Simulation summary

Task: estimate the RPBE//r2SCAN+rVV10 result for the etch step (*Si)2(*SiCl)SnCl + Cl(g) → (*Si)2SnCl2 + *SiCl• (Cl• breaking the Sn-Si dimer bond, from the Sn side; Sn in place of the reacting Si atom) on Si(100)-(2×1) surface with every surface dimer terminated by one Cl per atom (1.18 nm² supercell) (remark: not checked against measurements; without the halogen atom's spin-orbit coupling).
Answer: adsorption energy before reaction (negative if bound) -0.17 eV